First-principles data

Compound & Space group & System & Functional & Remark & Result \\
\hline
HfO$_2$ (amorphous) contacted on both sides by TiN(001) & - & O vacancy (2.2 Å into the amorphous HfO2 from the electrode's outer plane; nearest its centre are N at 0.1 Å, Hf at 1.9 Å and Hf at 2.1 Å) in a stack & PBEsol on r²SCAN geometries & atoms' shifts narrowly missed their lab check; one small model of the interface; the stack has a lower, rebuilt form; includes a wider rearrangement of the stack; atoms move off their sites & initial-state contribution to the defect-induced O 1s binding-energy shift of an atom 2.8 Å from the defect's center 0.00 eV; initial-state O 1s BE shift due to the defect for the atom with the lower of 2 distinct values 3.0 Å from its center -0.23 eV; defect-induced initial-state O 1s binding-energy shift for one atom 3.0 Å from the defect center (higher-valued of 2 site types at that distance) -0.09 eV; initial-state contribution to the defect-induced N 1s binding-energy shift of an atom 3.0 Å from the defect's center 0.03 eV; initial-state N 1s BE shift due to the defect for the atom with the lower of 2 distinct values 3.1 Å from its center -0.03 eV; defect-induced initial-state N 1s binding-energy shift for one atom 3.1 Å from the defect center (higher-valued of 2 site types at that distance) 0.11 eV \\
amorphous Ga-Zn oxide (Ga:Zn = 5:1) & - & O atom (of a hydroxyl; neighbours Ga at 1.90 Å (which has 4 O), Ga at 2.01 Å (5 O); H at 1.001 Å; 1.0 Å from the defect) at interstitial H (charge -1; as a hydroxyl; nearest metals Ga at 2.3 Å, Ga at 2.4 Å, Ga at 2.6 Å, Zn at 2.7 Å and Ga at 3.1 Å) & r2SCAN & such values missed their lab check; a learned potential made the glass; metals trap two of the electrons & ¹⁷O quadrupole coupling C_Q (eQV_zz/h) 5.95 MHz; quadrupole asymmetry parameter η 0.45 \\
OsSi & Pm$\bar{3}$m & freestanding 2.29-nm-thick (110)-oriented thin film, conduction along [001] at 300 K, 11 atomic planes thick & RPBE on rescaled r²SCAN geometries & not checked against measurements & ballistic conductance per width G/W at -0.2 eV relative to the Fermi level 20.3 G₀/nm; ballistic conductance per width G/W at -0.1 eV relative to the Fermi level 18.7 G₀/nm; ballistic conductance per width G/W at +0.1 eV relative to the Fermi level 16.4 G₀/nm; ballistic conductance per width G/W at +0.2 eV relative to the Fermi level 16.7 G₀/nm \\
ZrSi$_2$ & Cmcm & atomic site-swapping disorder, long-range order parameter S = 0.49, with 1 fully ordered and 0 fully disordered & r²SCAN on PBEsol geometries & the lattice partly rebuilt itself on relaxing; a cell changed shape, which a film might not allow; not fully relaxed & approximate relative contribution of zirconium to the PDOS at E$_F$ 70 %; approximate relative contribution of silicon to the PDOS at E$_F$ 30 % \\
gaseous SnCl3 & - & name: tin trichloride & binary-encounter-Bethe (BEB) theory on G0W0 levels//ωB97X-D3(BJ) & not checked against measurements & electron-impact ionisation rate coefficient for Maxwellian electrons at kT = 2 eV 2.9e-16 m³/s; electron-impact ionisation rate coefficient for Maxwellian electrons at kT = 3 eV 2.8e-15 m³/s; electron-impact ionisation rate coefficient for Maxwellian electrons at kT = 5 eV 2e-14 m³/s; electron-impact ionisation rate coefficient for Maxwellian electrons at kT = 10 eV 1e-13 m³/s \\
RhSi & Pnma & tungsten incorporated on the rhodium sublattice, Δμ$_i$ ≤ 0 and vacancy E$_f$ ≥ 0 as the only bounds on the rich limits, no limits from other compounds & optB86b-vdW on r²SCAN geometries & not checked against measurements & dissolution energy of W from bulk W (Rh-rich) 2.36 eV; dissolution energy of W from bulk W (Si-rich) 0.79 eV \\
OH-terminated a-SiO$_2$, 4.1 OH/nm² & - & etch step (*O)2SiF2 + HF(g) → (*O)SiF3 + *OH (HF breaking the Si-O back bond), Si site with initial d(Si–F) = 1.58, 1.58 Å and d(Si–O) = 1.59, 1.61 Å, 1.45 nm² supercell & ωB97M-V//r²SCAN+rVV10 with a CCSD(T) cluster correction & r2SCAN+rVV10 missed its lab check on barriers; one patch of a glass that a learned potential made; one site of one small amorphous model; the surface is metastable, as it has a lower form & E(TS) − E(adsorbed state) 1.23 eV \\
reaction IrO(EtCp)* → Ir(EtCp)* + O* on Ir(100) & - & - & harmonic transition-state theory on rev-vdW-DF2 & this method missed its lab check on barriers & log10 of the reverse rate coefficient in s⁻¹ per surface site at 300 °C, for unit coverages of the reacting species 3.8 \\
amorphous In-Ga oxide (In:Ga = 2:1) & - & In atom (neighbours O at 2.11, 2.11, 2.15, 2.21 and 2.55 Å; H at 1.79 Å; nearest metal Ga at 3.10 Å; 1.79 Å from the defect) at interstitial H (charge -1; as H on metal; nearest metals In at 1.8 Å, In at 1.8 Å, Ga at 3.0 Å, Ga at 3.1 Å and In at 3.3 Å) & LAK ΔSCF on r²SCAN geometries & not checked against measurements; a learned potential made the glass; usually not the lowest form at this charge; without the cell's charged background, about 0.2 eV higher per unit of positive charge & In 3d chemical shift in binding energy, referenced to the average of all In sites in the defect-free film -0.27 eV \\
amorphous In-Ga-Zn oxide (In:Ga:Zn = 3:1:1) & - & O atom (bonded to 1 Ga and 3 Zn at 1.86 to 2.06 Å), defect-free, quenched sample 5 & LAK on r²SCAN geometries & such values missed their lab check; a learned potential made the glass & ¹⁷O quadrupole coupling C_Q (eQV_zz/h) -2.81 MHz \\
rutile TiO$_2$ & - & iron incorporated on the titanium sublattice, charge -1, spin 5/2, about D2h symmetry, nucleus: O with 2 Ti at 1.90 to 1.91 Å and 1 Fe at 2.02 Å, 2.02 Å from the atom with the most spin, mean of 2 alike & PBEsol on HSE06 geometries & - & isotropic ¹⁷O HFCC -11.1 MHz; A$_{dip}$(¹⁷O) (A∥ = A$_{iso}$ + 2A_dip) -1.28 MHz; ¹⁷O quadrupolar coupling constant C$_Q$ -2.07 MHz; site spin magnetisation (Voronoi-cell integration) 0.088 electrons \\
clean ($\bar{1}$11) surface of monoclinic HfO$_2$ & - & one impact of a neutral 25 eV He atom, incidence ⊥ surface, O 0.80 Å off the incident axis at depth 1.2 Å, Hf 1.59 Å off it at depth 1.2 Å, slab T = 0 K, depth from the top host atom (+ below, − above) & r²SCAN molecular dynamics & the total energy wasn't well conserved; one trajectory, not a mean & ΔPE at 13.1 fs 4.00 eV; ΔPE at 15.2 fs 3.26 eV; ΔPE at 26 fs 16.11 eV; ΔPE at 41.7 fs 10.77 eV; ΔPE at 85.3 fs 14.14 eV; ΔPE at 179.6 fs 12.64 eV \\
rocksalt PbS & - & gold incorporated on the lead sublattice, atoms exchanged with reservoirs of the pure elements & r²SCAN+rVV10 with HSE06 band edges & not checked against measurements & formation energy (E$_F$ = E$_g$/2) 1.71 eV; favoured charge state with the Fermi energy at the middle of the band gap -1 e \\
amorphous In-Ga-Zn-O (In:Ga:Zn = 1:4:1) & - & O atom (neighbours Ga at 1.93 Å (which has 5 O), In at 2.11 Å (6 O), In at 2.27 Å (6 O)), quenched, defect-free, sample ID 2, 1 eV broadening applied, energy calibrant: measured ZnO peak & r²SCAN with a full core hole & such values missed their lab check; a learned potential made the glass & O K-edge XAS peak position (5th of 5 peaks) 545.1 eV \\
C in a subsurface interstitial site below the Al-terminated (110) face of TiAl in the γ phase & - & indices of the four-atom cell, 1.5 C atoms/nm², most stable site 2.15 to 5 Å deep & RPBE on rescaled rev-vdW-DF2 geometries & the same calculation in rev-vdW-DF2 missed its lab check on pure metals & E$_{abs}$ (C reference: CH$_4$(g) − 2 H$_2$(g), exothermic if < 0) 0.94 eV; energy relative to the C adatom -0.63 eV \\
Ta$_4$N$_3$ & I4/mmm & interstitial fluorine diffusion, F displacing N from its site, fastest direction, diffusion almost isotropic & PBEsol + harmonic transition-state theory on rescaled r²SCAN geometries and vibrations & not checked against measurements & log₁₀[D(100 °C)/(m² s⁻¹)] -44.6; log₁₀[D(400 °C)/(m² s⁻¹)] -27.5; log₁₀[D(800 °C)/(m² s⁻¹)] -19.7; activation energy for diffusion from the Arrhenius slope at 400 °C 2.83 eV; log10 D$_0$ (D$_0$ in m²/s, T = 400 °C) -6.4 \\